Calculated properties

* ZrSi2 (space group Cmcm), Ti migration by the vacancy mechanism, on Zr's site, paired with a vacancy of Zr, axes c < a < b: r2SCAN (remark: this method missed its lab check) Q at fixed vacancy concentration 4.81 eV
* a-InGaZnO4 terminated by OH at an areal density of 6.9 nm⁻², band of the Ga-O stretch of OH bonded to Ga (the higher in wavenumber of 2 such; one mode per cell) at the reacting site before the step O-HfCl3* + H2O → O-HfCl2(OH)* + HCl (earlier: HfCl4 binds at O-H and loses Cl as HCl), 1.2 nm² cell: rev-vdW-DF2 (remark: not checked against measurements; one small patch, and a learned potential made the glass; other bonds also changed, which the equation doesn't show) IIR per cell (E ⊥ surface) 7.1 km/mol